{"formula": "gaseous IrH(CH3O)Cl(CO)2", "xc": "ωB97X-D3(BJ)", "dipole moment μ [D]": 3.01}
{"formula": "gaseous WClF4", "xc": "ωB97X-D3(BJ)", "dipole moment μ [D]": 0.03}
{"formula": "gaseous WO2(NH2)2", "xc": "ωB97X-D3(BJ)", "dipole moment μ [D]": 4.40}
{"formula": "gaseous Fe(C9H11O)(C5H5) (C9H11O has SMILES CCCC([O-])=C1C=CC=C1)", "case": "from the crystal with space group P212121, 4 formula units per primitive cell", "xc": "rev-vdW-DF2", "dipole moment μ [D]": 3.34, "lowest normal-mode frequency (harmonic) [cm-1]": 36, "average Fe–C bond length [Å]": 2.035}
{"formula": "gaseous Ta(CH3)2(PH2)Cl2", "xc": "ωB97X-D3(BJ)", "dipole moment μ [D]": 2.04}
{"formula": "gaseous SbCl3(thf)", "case": "name: trichloro(tetrahydrofuran)antimony", "xc": "ωB97M-V without VV10//ωB97X-D3(BJ)", "μ [D]": 5.25}
{"formula": "gaseous CrC22H38N4, the monomer of Cr2(C11H19N2)4 (C11H19N2 has SMILES CC(C)(C)c1cc(C(C)(C)C)[n-]n1)", "case": "from the crystal with space group P2/c, 4 formula units per primitive cell", "xc": "rev-vdW-DF2", "remark": "the crystal's bond lengths may be wrong, to judge by measurements", "dipole moment μ [D]": 0.00}
{"formula": "gaseous W((CH3)3CN)2(N(CH3)2)(CH3O)", "xc": "ωB97X-D3(BJ)", "dipole moment μ [D]": 1.56}
{"formula": "gaseous RhH2(hfac)(CO)2", "case": "hfac: hexafluoroacetylacetonate", "xc": "ωB97X-D3(BJ)", "dipole moment μ [D]": 2.42}
{"formula": "gaseous SiH2ClOCH2CH3", "xc": "ωB97X-D3(BJ)", "dipole moment μ [D]": 1.73}
{"formula": "gaseous TaH3(HCOO)Cp", "xc": "ωB97X-D3(BJ)", "dipole moment μ [D]": 3.16}
{"formula": "gaseous Ni((CH3)3CNH)Cp", "xc": "ωB97X-D3(BJ)", "dipole moment μ [D]": 0.77}
{"formula": "gaseous RhH2(CH3)(PF3)3", "xc": "ωB97X-D3(BJ)", "dipole moment μ [D]": 0.70}
{"formula": "gaseous MoO((CH3)3CNH)F3", "xc": "ωB97X-D3(BJ)", "dipole moment μ [D]": 5.94}
{"formula": "gaseous TaH3Br2", "xc": "ωB97X-D3(BJ)", "dipole moment μ [D]": 1.37}
{"formula": "gaseous RhH(Me-amd)Br(CO)2", "case": "Me-amd: N,N'-dimethylacetamidinate", "xc": "ωB97X-D3(BJ)", "dipole moment μ [D]": 3.90}
{"formula": "gaseous MoCl4F2", "xc": "ωB97X-D3(BJ)", "dipole moment μ [D]": 0.00}
{"formula": "gaseous Hf(OSiH2OSiH2OSiH2(cyclo[C(CH3)CHCHCHCH]))(MeCp)(CH3)2", "xc": "ωB97X-D3(BJ)", "dipole moment μ [D]": 1.34}
{"formula": "gaseous Ta(SiHClI)I4", "xc": "ωB97X-D3(BJ)", "dipole moment μ [D]": 0.36}
{"formula": "gaseous Ta(OH)2Cl3", "xc": "ωB97X-D3(BJ)", "dipole moment μ [D]": 3.14}
{"formula": "gaseous Se2Cl2", "case": "from the crystal with space group P21/c, 4 formula units per primitive cell", "xc": "rev-vdW-DF2", "remark": "the crystal's bond lengths may be wrong, to judge by measurements", "dipole moment μ [D]": 1.84, "lowest normal-mode frequency (harmonic) [cm-1]": 72, "average Se–Cl bond length [Å]": 2.237, "mean Se-Se bond length [Å]": 2.238}
{"formula": "gaseous Re(C9H18N)O3 (C9H18N has SMILES CC1(C)CCCC(C)(C)[N-]1)", "case": "from the crystal with space group Pnma, 4 formula units per primitive cell", "xc": "rev-vdW-DF2", "dipole moment μ [D]": 6.19, "lowest normal-mode frequency (harmonic) [cm-1]": 15, "average Re–O bond length [Å]": 1.735, "average Re–N bond length [Å]": 1.934}
{"formula": "gaseous In(CH3CH(CH3)O)(CH3)2", "xc": "ωB97X-D3(BJ)", "dipole moment μ [D]": 2.25}
{"formula": "gaseous Re(C8H7)(CO)3 (C8H7 has SMILES C1=Cc2ccc[c-]2C1)", "case": "corresponding to the crystal of space group P-1 with a primitive cell of 2 formula units", "xc": "rev-vdW-DF2", "dipole moment μ [D]": 5.62, "lowest normal-mode frequency (harmonic) [cm-1]": 6, "average Re–C bond length [Å]": 2.173}